- amorphous 1:4:1 indium-gallium-zinc oxide, Zn atom (bonded to 5 O; to 4 O without the defect; 2.61 Å from the defect) at an O vacancy (charge +2; the missing O was bonded to 1 Ga and 2 Zn; nearest metals Ga at 2.2 Å, Zn at 2.4 Å, Zn at 2.6 Å, Ga at 3.2 Å and Ga at 3.5 Å): LAK on r2SCAN geometries (remark: such values missed their lab check; a learned potential made the glass; includes a lasting rearrangement of the glass) QCC C_Q for Zn-67 -33.3 MHz
- Ga-Zn-O in the amorphous phase (Ga:Zn at. ratio 1:1), Zn atom (bonded to 4 O; 3.52 Å from the defect) at interstitial H (charge +1; as a hydroxyl; nearest metals Ga at 2.4 Å, Zn at 2.4 Å, Ga at 3.0 Å, Zn at 3.1 Å and Zn at 3.5 Å): LAK on r2SCAN geometries (remark: such values missed their lab check; a learned potential made the glass) QCC C_Q for Zn-67 -26.8 MHz
- Ga-Zn-O in the amorphous phase (Ga:Zn at. ratio 1:5), Zn atom (bonded to 4 O; 3.33 Å from the defect) at an O vacancy (charge +2; the missing O was bonded to 2 Ga and 1 Zn; nearest metals Ga at 1.9 Å, Zn at 2.2 Å, Zn at 3.3 Å, Zn at 3.5 Å and Zn at 3.5 Å): r2SCAN (remark: such values missed their lab check; a learned potential made the glass; includes a lasting rearrangement of the glass) QCC C_Q for Zn-67 11.3 MHz, asymmetry parameter of the nuclear quadrupole interaction 0.46
- In-Zn-O in the amorphous phase (In:Zn at. ratio 1:3), Zn atom (bonded to 4 O; 3.95 Å from the defect) at an O vacancy holding two H (charge 0; as two H on metals; the missing O was bonded to 3 In and 1 Zn; nearest metals In at 1.7 Å, Zn at 2.3 Å, In at 2.4 Å, In at 2.7 Å and In at 3.6 Å): LAK on r2SCAN geometries (remark: such values missed their lab check; a learned potential made the glass) QCC C_Q for Zn-67 19.7 MHz